1. CaY2Au2CuIn3 (Cm), Pt substituting for Au, 1 in 6: r2SCAN+SOC density of states within about 0.4 eV of the Fermi level 0.444 states/eV per atom